Calculated properties

[r2SCAN meta-GGA] BaSiO3 (space group C2/c): density = 4.14 g/cm3, formation energy with respect to competing phases = -20 meV atom⁻¹, cohesive energy = 6.29 eV per atom; vs measured: BaSiO3 (monoclinic): density = 4.4 g/cm³
[r2SCAN+rVV10] BiSn4Ba3 (space group Cmcm): magnetization M = 0.0 μ_B/atom